r2SCAN+rVV10 predicts that glassy (SiO2)0.895(La2O3)0.105 (remark: a learned potential made the glass) has a high-frequency dielectric constant ε_∞ of 2.53 and an ε_s of 6.78.

r2SCAN+rVV10 gives glassy 56.8HfO2·28.4ZrO2·5.3Y2O3·9.5SiO2 (remark: a learned potential made the glass) a high-frequency dielectric constant ε_∞ of 4.25 and an ε_s of 18.9.

r2SCAN+rVV10 gives amorphous Sn75In16Zn9 oxide (remark: a learned potential made the glass) a high-frequency dielectric constant ε_∞ of 4.35 and an ε_s of 14.0.

r2SCAN+rVV10 gives glassy (In2O3)0.55(SnO2)0.45 (remark: a learned potential made the glass) a high-frequency dielectric constant ε_∞ of 4.46 and an ε_s of 15.4.

r2SCAN+rVV10 predicts that glassy 38.9B2O3·61.1SiO2 (remark: a learned potential made the glass) has a high-frequency dielectric constant ε_∞ of 2.15 and an ε_s of 3.64.

r2SCAN+rVV10 predicts that glassy 52.6SnO2·16.7Al2O3·11.5In2O3·19.2ZnO (remark: a learned potential made the glass) has a high-frequency dielectric constant ε_∞ of 3.94 and an ε_s of 13.4.

r2SCAN+rVV10 gives amorphous Ta57Ga31Hf12 oxide (remark: a learned potential made the glass) a high-frequency dielectric constant ε_∞ of 4.00 and an ε_s of 16.0.

r2SCAN+rVV10 predicts that amorphous Al50Nb50 oxide (remark: a learned potential made the glass) has a high-frequency dielectric constant ε_∞ of 3.74 and an ε_s of 13.7.

r2SCAN+rVV10 predicts that glassy 60Al2O3·16HfO2·16ZrO2·8SiO2 (remark: a learned potential made the glass) has a high-frequency dielectric constant ε_∞ of 3.14 and an ε_s of 10.2.

r2SCAN+rVV10 predicts that glassy 59SnO2·15.6Ga2O3·13.9SiO2·11.6ZnO (remark: a learned potential made the glass) has a high-frequency dielectric constant ε_∞ of 3.82 and an ε_s of 12.7.

r2SCAN+rVV10 gives amorphous Sn71Zn22Ga7 oxide (remark: a learned potential made the glass) a high-frequency dielectric constant ε_∞ of 4.22 and an ε_s of 14.2.

r2SCAN+rVV10 predicts that glassy 75SiO2·13.8B2O3·11.2Al2O3 (remark: a learned potential made the glass; the cells have voids) has a high-frequency dielectric constant ε_∞ of 2.19 and an ε_s of 4.05.